Calculated properties

Ga1 N2 Sc1 (P3m1, #156), neutral Sc vacancy (V_Sc), 36-atom cell; GGA-PBEsol (remark: doubtful: the moment doesn't fit the electron count, so bands are partly filled on this k-mesh); net magnetic moment of the simulation cell (spin only): 2.052 μB; largest atomic spin magnetic moment: 0.359 μB
Ge2 O8 Ti1 Zr1 (Immm, #71), neutral Zr vacancy (V_Zr), 48-atom cell; r2SCAN meta-GGA; net magnetic moment of the simulation cell (spin only): 3.918 μB; largest atomic spin magnetic moment: 0.780 μB
shandite-type Co3InSnS2, Bi-for-Sn substitution (Bi_Sn), 1 in 4; GGA-PBE; net magnetic moment of the simulation cell (spin only): 1 μB; largest atomic spin magnetic moment: 0.120 μB
α-silicon nitride (P31c, #159), C-for-N substitution (C_N) (site 2 of 4), 1 in 16; PBEsol+D3(BJ) (remark: doubtful); net magnetic moment of the simulation cell (spin only): 0.500 μB; largest atomic spin magnetic moment: 0.331 μB